formula	symmetry	case	theory	result
TaV₂C₂	R3̄m	-	hybrid DFT (HSE06)	electronic density of states near the Fermi level (within about 0.2 eV) 0.366 states/eV per atom; G_VRH 147.7 GPa; Young's modulus (Voigt–Reuss–Hill average) 375.6 GPa; elastic modulus C11 533.6 GPa; elastic modulus C12 130.2 GPa; elastic modulus C13 163.4 GPa
TiZr	I4/mmm	-	DFT (r2SCAN)	electronic density of states near the Fermi level (within about 0.2 eV) 1.443 states/eV per atom
AuCu₄In	F4̄3m	-	DFT-LDA	electronic density of states near the Fermi level (within about 0.2 eV) 0.376 states/eV per atom
MnIn	P6/mmm	-	optB86b-vdW	electronic density of states near the Fermi level (within about 0.2 eV) 1.224 states/eV per atom; spin polarisation near the Fermi level -56.56 %; maximum atom-resolved spin moment 3.106 μB
CaHfPt₂	P4/mmm	in the CaHfNi₂ lattice	DFT-LDA	electronic density of states near the Fermi level (within about 0.2 eV) 0.500 states/eV per atom; mean Fermi speed 6.249 10⁵ m/s
NiAs-type AuSn	-	uniaxial strain ε = +0.5% along [0001]	rev-vdW-DF2	electronic density of states near the Fermi level (within about 0.2 eV) 0.341 states/eV per atom; mean Fermi speed 11.44 10⁵ m/s; strain energy Es 0.254 meV atom⁻¹; uniaxial tensile stress (negative in compression) 0.543 GPa
B11 TiAu	P4/nmm	-	rSCAN	electronic density of states near the Fermi level (within about 0.2 eV) 0.490 states/eV per atom; mean Fermi speed 4.404 10⁵ m/s
Ta₂Ru	P4/mmm	-	DFT-LDA	electronic density of states near the Fermi level (within about 0.2 eV) 0.836 states/eV per atom